Compound	Symmetry	Case	Method	Remark	Result
MgZr3	I4/mmm	+1.5% biaxial strain in the (001) plane, other dimensions held	DFT-PBEsol	without LO-TO splitting	maximum zone-center phonon frequency (no LO-TO splitting) 257 cm-1
ordered Sn₀.₂₅Si₀.₇₅	Imm2	ε_[001] = -0.8%, uniaxial	r²SCAN+rVV10	-	theoretical minimum direct energy gap 0.495 eV
PbVAsO₆	P312	-	hybrid DFT (HSE06)	-	bulk modulus B0 118 GPa
ordered Mo₀.₆₂₅W₀.₃₇₅	P4/mmm	-	hybrid DFT (HSE06)	-	density of states within about 0.2 eV of the Fermi energy 0.384 states/eV per atom
LaHfPd₂	P4/mmm	-	r²SCAN+SOC	-	theoretical Eg 0.00 eV
TaPtAl	F-43m	ε_[110] = -3.6%, uniaxial	DFT (r2SCAN)	-	energy relative to the unstrained structure 17.52 meV atom⁻¹; σ_uniaxial (tensile > 0) -8.219 GPa
ordered GaTe₀.₅Se₀.₅	P-6m2	ε = +2.4% along [11-20], all other strain components zero	rVV10	-	lowest optical phonon frequency at Γ (imaginary shown as negative) 17.88 cm-1
Ir₂CuPtAl₄	C222	-	vdW-DF3-opt1	-	volume per atom 13.8 Å³ per atom
WC-type RuB	-	(10-10) plane strained biaxially by +2%, remaining dimensions unchanged	DFT-PBEsol	without LO-TO splitting	maximum zone-center phonon frequency (no LO-TO splitting) 516 cm-1
MgTiRhTl	F-43m	-	PET-OMat-S+D3(BJ) (machine-learned potential)	-	modulus of rigidity (Hill average) 25.45 GPa; modulus of elasticity (Hill average) 71.58 GPa; elastic modulus C11 136.8 GPa; elastic modulus C12 122.6 GPa; elastic modulus C44 55.45 GPa; Poisson's ratio (Voigt–Reuss–Hill average) 0.406
RbMgSbBr₆	P312	-	DFT (r2SCAN)	-	cell length a 7.110 Å; lattice constant c 7.643 Å; density 3.528 g/cm^3; ⟨dNN⟩ 2.788 Å
SrBi₂O₄	C2/m	ε_[001] = +2%, uniaxial	rVV10	-	energy relative to the unstrained structure 0.633 meV atom⁻¹; σ_uniaxial (tensile > 0) 0.538 GPa